{"compound": "ordered Ga0.5Al0.5N", "space_group": "#26", "method": "PET-MAD-S 1.6 (machine-learned potential)", "heat of formation [eV atom⁻¹]": -1.2}
{"compound": "ordered Ba0.75Ca0.25TiO3", "space_group": "#229", "method": "r2SCAN meta-GGA", "electron band mass [m₀]": 0.62}
{"compound": "ordered InTe0.25Se0.5S0.25", "space_group": "#6", "system": "freestanding sheet, 2 layers", "method": "LAK", "remark": "doubtful", "VBM depth below vacuum [eV]": 6.0}
{"compound": "NbTaN", "space_group": "#157", "method": "LAK", "average DOS within approximately ±0.4 eV of the Fermi level [states/eV per atom]": 0.370}
{"compound": "TiTlKF6", "space_group": "#156", "method": "DFT-LDA", "remark": "doubtful: it includes the strain energy of another functional's geometry", "heat of formation [eV atom⁻¹]": -3.2}
{"compound": "Na2ReI3Br3", "system": "sheet", "method": "DFT (PBEsol)", "EA [eV]": 5.1}
{"compound": "ordered Ba0.75Sr0.25ZrO3", "space_group": "#6", "method": "rigid-ion Morse (force field)", "remark": "doubtful", "average volume per atom [A^3/atom]": 15}
{"compound": "Al5Mo", "space_group": "#182", "method": "DFT (PBE)", "average DOS within approximately ±0.4 eV of the Fermi level [states/eV per atom]": 0.199}